DFT results

SevenNet-l3i5 (machine-learned potential) run on intermetallic Ta5Mn [#65], -1.5% (001) biaxial strain finished: atomic volume = 17.1 Å3/atom
optB88-vdW run on cubic spinel ZnGa2O4, +0.5% (001) biaxial strain finished: calculated Eg = 2.59 eV
DFT-PBEsol run on CsHTe [#11], at 1 GPa finished: mass density = 4.712 g/cm^3, average nearest-neighbor distance = 2.116 Å, shortest H nearest-neighbour distance = 1.683 Å, largest H–ligand distance in the first coordination shell = 1.683 Å, ΔV/V0 = -17.41 %
vdW-DF-C09 run on intermetallic Sc3CoCu2 [#123] finished: net magnetic moment μ = 0.06 μB/atom
EAM (force field) run on Ta7Ni [I4/mmm], at 3 GPa finished: atomic volume = 16.8 Å3/atom
DFT-HSE06 run on intermetallic Pt2Au [#227], lattice parameters set to Pt2Cu values finished: density of electronic states g(E) within roughly 0.2 eV on either side of the Fermi level = 0.336 states/eV per atom
DFT-PBEsol run on intermetallic FeCo2Al3 [#139], I4/mmm-type order, 67% pairs of dissimilar atoms finished: ΔEf = -0.55 eV atom⁻¹
DFT (LDA) run on C16H14IN3S2 [#1], at 4.5 GPa finished: calculated Eg = 2.22 eV
DFT (LDA) run on GeSnO2I2 [#99] (remark: doubtful: it relaxed to a cell whose proportions differ from the given one's by over 8%) finished: atomic volume = 20.5 Å3/atom
DFT-HSE06 run on intermetallic Gd3Pt2AuIn3 [#189], lattice parameters set to La3Pt2AuIn3 values finished: calculated Eg = 0.00 eV
PBEsol+SOC run on intermetallic TiVAl [#107] finished: net magnetic moment μ = 0.18 μB/atom
DFT-PBEsol run on barium platinum cobalt antimonide Ba2PtCoSb2 [#187] finished: transverse wave speed cT in a polycrystalline solid = 1.795 km s⁻¹, Debye temperature derived from elastic moduli = 196.7 K
DFT-HSE06 run on Cs2USe4 [I4/mmm] finished: bulk modulus B0 = 23 GPa
DFT-r2SCAN run on magnesium aluminum tantalum oxide Mg2AlTaO6 [#146] finished: Debye temperature derived from elastic moduli = 681.7 K
r2SCAN+D3(BJ) run on ZrSnS2Se2 [#156] finished: direction-averaged hole mass mh (harmonic mean) = 0.346 m_e
DFT-HSE06 run on niobium phosphide NbP2 [#12] finished: calculated Eg = 0.00 eV